Simulation summary

[PBE+D3(BJ)] SnF4 (space group I4/mmm), In substituting for Sn, 1 in 5: total spin magnetic moment of the cell = 1 μB, maximum spin magnetic moment on a single atom = 0.267 μB
[PBE+D3(BJ)] Hg2SiO4 (space group Fddd), Al substituting for Si, 1 in 4 (remark: doubtful): total spin magnetic moment of the cell = 0.326 μB, maximum spin magnetic moment on a single atom = 0.029 μB
[GGA-PBEsol] AgHF2 (space group R-3m), neutral Ag vacancy, 52-atom cell: total spin magnetic moment of the cell = 1 μB, maximum spin magnetic moment on a single atom = 0.076 μB
[r²SCAN] Al₂TaNbO₈ (space group Pnc2), neutral vacant aluminum site (Va_Al) (site 2 of 2), supercell of 48 atoms (remark: doubtful): total spin magnetic moment of the cell = 3 μB